tetragonal WSi2 (I4/mmm), random vacancies on the Si sublattice, 5.8 per 100 lattice sites, or 9% of the Si sites | DFT (PBEsol) | root mean square deviation (RMSD) of atomic positions from the lattice sites 0.08 Å | largest principal strain against the perfect crystal at equal volume (in any cell, uncertain by up to 2 points) 1.8 %
hexagonal TaSi2 (P6_222), random vacancies on the Si sublattice, 3.2 per 100 lattice sites, or 5% of the Si sites | DFT (PBEsol) | root mean square deviation (RMSD) of atomic positions from the lattice sites 0.05 Å | largest principal strain against the perfect crystal at equal volume (in any cell, uncertain by up to 2 points) 0.2 %
cubic Cu (Fm-3m), randomly distributed N interstitials, 12.0 per 100 lattice sites | DFT (PBEsol) | root mean square deviation (RMSD) of atomic positions from the lattice sites 0.12 Å | largest principal strain against the perfect crystal at equal volume (in any cell, uncertain by up to 2 points) 0.4 % | average number of Cu neighbors per interstitial atom 6
orthorhombic PtSi (Pnma), Pt randomly substituted for Si, 6.0 per 100 lattice sites, or 12% of the Si sites | DFT (PBEsol) (remark: the perfect host distorts too; part may come from the host's own distortion; a cell changed shape, which a film might not allow) | root mean square deviation (RMSD) of atomic positions from the lattice sites 0.22 Å | largest principal strain against the perfect crystal at equal volume (in any cell, uncertain by up to 2 points) 4.9 %
CoSi2 (Fm-3m), randomly placed Si atoms on Co sites, 2.9 per 100 lattice sites, or 9% of the Co sites | DFT (PBEsol) | root mean square deviation (RMSD) of atomic positions from the lattice sites 0.08 Å | largest principal strain against the perfect crystal at equal volume (in any cell, uncertain by up to 2 points) 0.3 %
cubic RhAl (Pm-3m), anti-site disordering, long-range order parameter 0.91, where 1 is ordered and 0 random | DFT (PBEsol) | root mean square deviation (RMSD) of atomic positions from the lattice sites 0.08 Å | largest principal strain against the perfect crystal at equal volume (in any cell, uncertain by up to 2 points) 0.4 %
Al3V (I4/mmm), randomly placed Al atoms on V sites, D022 structure, 6.2 per 100 lattice sites, or 25% of the V sites | DFT (PBEsol) | root mean square deviation (RMSD) of atomic positions from the lattice sites 0.08 Å | largest principal strain against the perfect crystal at equal volume (in any cell, uncertain by up to 2 points) 2.1 %
hexagonal WC (P-6m2), random vacancies on the W sublattice, 11.8 per 100 lattice sites, or 24% of the W sites | DFT (PBEsol) (remark: some light atoms bonded to each other; not fully relaxed) | root mean square deviation (RMSD) of atomic positions from the lattice sites 0.36 Å | largest principal strain against the perfect crystal at equal volume (in any cell, uncertain by up to 2 points) 2.4 %
cubic NiSi2 (Fm-3m), randomly distributed C interstitials, 5.8 per 100 lattice sites | DFT (PBEsol) (remark: many defects may have changed form on relaxing; not fully relaxed) | root mean square deviation (RMSD) of atomic positions from the lattice sites 0.30 Å | largest principal strain against the perfect crystal at equal volume (in any cell, uncertain by up to 2 points) 2.2 % | average number of Si neighbors per interstitial atom 3.1 | average number of Ni neighbors per interstitial atom 1.1
monoclinic CuAl (C2/m), Al randomly substituted for Cu, 12.0 per 100 lattice sites, or 24% of the Cu sites | DFT (PBEsol) | root mean square deviation (RMSD) of atomic positions from the lattice sites 0.20 Å | largest principal strain against the perfect crystal at equal volume (in any cell, uncertain by up to 2 points) 1.8 %
cubic Rh (Fm-3m), Si randomly substituted for Rh, 5.8 per 100 lattice sites | DFT (PBEsol) | root mean square deviation (RMSD) of atomic positions from the lattice sites 0.04 Å | largest principal strain against the perfect crystal at equal volume (in any cell, uncertain by up to 2 points) 0.2 %
cubic TaN (Fm-3m), Si randomly substituted for Ta, 2.9 per 100 lattice sites, or 6% of the Ta sites | DFT (PBEsol) (remark: the perfect host distorts too; part may come from the host's own distortion) | root mean square deviation (RMSD) of atomic positions from the lattice sites 0.18 Å | largest principal strain against the perfect crystal at equal volume (in any cell, uncertain by up to 2 points) 2.0 %